Compound, Symmetry, Method, Result
monoclinic CaMg2F6, C2/m, DD-r²SCANH, calculated band-gap energy 13.46 eV
tetragonal KBa2Bi2O7, I4mm, r²SCAN+rVV10, b-axis plasma energy ħω_p 3.18 eV; plasma frequency along the c axis 0.25 eV; intraband plasma frequency maximised over crystal directions 3.18 eV
monoclinic SrAl4O7, C2/c, Boltzmann equation in r²SCAN, "anisotropy factor κ_lat(max)/κ_lat(min) at T = 300 K from the BTE with the r2SCAN meta-GGA 1.57; lowest principal lattice thermal conductivity at 300 K from the phonon Boltzmann equation with r2SCAN force constants 6.99 W m-1 K-1; r2SCAN average phonon linewidth-to-frequency ratio at 300 K 1.1 %; isotropic average of the lattice thermal conductivity tensor at 300 K (Boltzmann transport, r2SCAN meta-GGA) 8.36 W m-1 K-1"
orthorhombic Sc3Co2Ge3, Cmcm, r2SCAN meta-GGA, ΔE_f -0.73 eV/atom
AgIn2AsS2, I-4m2, r²SCAN+rVV10, theoretical density 5.17 g cm⁻³; decomposition energy (negative if stable) 53 meV/atom; cohesive energy 3.40 eV/atom
trigonal YGaTeO6, P-31c, Boltzmann equation in r²SCAN, fractional contribution of intermode tunnelling to κ_ph at T = 300 K from the phonon Boltzmann equation in r2SCAN 3.71 %; anisotropy factor κ_lat(max)/κ_lat(min) at T = 300 K from the BTE with the r2SCAN meta-GGA 1.27; lowest principal lattice thermal conductivity at 300 K from the phonon Boltzmann equation with r2SCAN force constants 9.14 W m-1 K-1; r2SCAN average phonon linewidth-to-frequency ratio at 300 K 1.2 %; average lattice thermal conductivity at 300 K (r2SCAN) 10.79 W m-1 K-1
tetragonal Zr3Ru (103), P4/mmm, r2SCAN meta-GGA, E_vac − E_F 3.80 eV
trirutile MgTa2O6, -, HSE06 hybrid DFT, "a-axis lattice thermal conductivity at 300 K (BTE, HSE06) 6.86 W m-1 K-1; phononic thermal conductivity κ_ph parallel to the crystallographic b axis at 300 K from the BTE at the HSE06 level 6.86 W m-1 K-1; lattice thermal cond. κ_latt ∥ c (T = 300 K, HSE06, Boltzmann eq.) 6.19 W m-1 K-1; phonon MFP at 50% of cumulative κ_L at 300 K from the HSE06 Boltzmann transport equation 22.5 nm; mean lattice contribution to the thermal conductivity at 300 K with all elements monoisotopic (Boltzmann equation, HSE06) 6.66 W m-1 K-1; four-phonon scattering fraction for heat-carrying phonons at 300 K (BTE, HSE06) 12.3 %"
rhombohedral Bi2SeS2, R-3m, "derived from AMSET without the carriers' screening of phonons (r²SCAN's bands fitted to HSE06's, with spin-orbit coupling), and from the phonons' Boltzmann equation (r²SCAN+rVV10)", "figure of merit zT at 600 K and optimal electron doping, with κ_l scaled from its 300 K value 0.182"
Ni3RhSi4, Pmn21, r2SCAN meta-GGA, ΔE_f -0.57 eV/atom
Ba2Ca2P2O, I4/mmm, r²SCAN+rVV10, "κ_L along a at 300 K (BTE, r2SCAN) 5.30 W m-1 K-1; lattice thermal cond. κ_latt ∥ b (T = 300 K, r2SCAN, Boltzmann eq.) 5.30 W m-1 K-1; c-axis phonon thermal conductivity κ_ph at T = 300 K (Boltzmann transport equation, r²SCAN meta-GGA) 3.00 W m-1 K-1; phonon mean-free-path at a normalised accumulated thermal conductivity of 0.5 at 300 K (Peierls–Boltzmann equation, r²SCAN) 59.9 nm; directionally averaged lattice thermal conductivity κ_l at 300 K for a monoisotopic composition (Peierls–Boltzmann equation, r2SCAN) 4.57 W m-1 K-1; four-phonon (4ph) share of scattering among the phonons responsible for heat transport at 300 K from the Peierls–Boltzmann equation in r2SCAN 9.0 %"
rhombohedral Ca3(BO3)2, R-3c, r2SCAN meta-GGA, shear modulus 39 GPa; Young's modulus E 102 GPa